Calculated properties

Compound; System; Method; Remark; Core-level Ga 2p binding-energy shift (relative to its element's mean in the defect-free film) [eV]
amorphous InGaZnO4; "Ga atom (neighbours O at 1.82, 1.83, 1.87 and 1.89 Å; nearest metal Ga at 2.97 Å), defect-free quenched configuration #4"; HSE06 ΔSCF on r²SCAN geometries; "not checked against measurements; a learned potential made the glass"; -0.09
amorphous Ga2O3; "Ga atom (with a share of the trapped electrons; neighbours O at 1.84, 1.89 and 1.94 Å; nearest metal Ga at 2.46 Å; 1.8 Å from the defect) at an O vacancy holding one H (charge -1; as H on metal; the missing O was bonded to 3 Ga; nearest metals Ga at 1.3 Å, Ga at 1.8 Å, Ga at 2.5 Å, Ga at 3.0 Å and Ga at 3.1 Å)"; LAK ΔSCF on r²SCAN geometries; "not checked against measurements; a learned potential made the glass; metals trap two of the electrons, and in HSE06 such forms are almost never as stable as charge +1; without the cell's charged background, about 0.2 eV higher per unit of positive charge"; -0.43